crystal & symmetry & system & functional & remark & result \\
\hline
CsSbTe2 & R3m & +2.4% shear strain between [0001] and [11-20] & GGA-PBEsol & - & energy relative to the unstrained cell 1.194 meV/atom; shear stress 0.414 GPa \\
MgHfN2 & P3m1 & -0.5% biaxial strain in the (11-20) plane & PET-MAD-S 1.6 (machine-learned potential) & - & energy relative to the unstrained cell 0.761 meV/atom; mean in-plane stress, positive in tension -1.959 GPa \\
C11b AlCr$_{2}$ & - & at 4 GPa & HSEsol & - & volume 11.7 Å³ per atom \\
AgC$_{5}$N$_{6}$H$_{3}$ & P2$_{1}$/c & +2.4% uniaxial strain along [001] & MS0 & - & theoretical smallest direct gap 2.117 eV \\
Pb & I4/mmm & - & HSE06 & - & density of states within about 0.4 eV of the Fermi level 0.461 states/eV per atom \\
SnZn$_{2}$Se$_{4}$ & I$\bar{4}$ & - & evGW@r2SCAN & - & theoretical band gap 2.26 eV \\
InBa & Cmcm & - & GGA-PBEsol & - & volume 37.8 Å³ per atom \\
PdSrF$_{6}$ & R$\bar{3}$m & - & r²SCAN & doubtful & electron effective mass 1.52 electron masses \\
SrMg2Ir4Si4 & I-42m & -3% uniaxial strain along [100] & r²SCAN & - & volume 17.6 Å³ per atom \\
Re$_{3}$Si & Fm$\bar{3}$m & - & SevenNet-l3i5 (machine-learned potential) & - & bulk modulus 270 GPa \\
BaGaGeF & P4/nmm & - & PET-MAD-S 1.6 (machine-learned potential) & without LO-TO splitting & highest zone-center phonon 263 cm⁻¹ \\
YNbGe & I4/mmm & - & r²SCAN & - & volume 21.1 Å³ per atom \\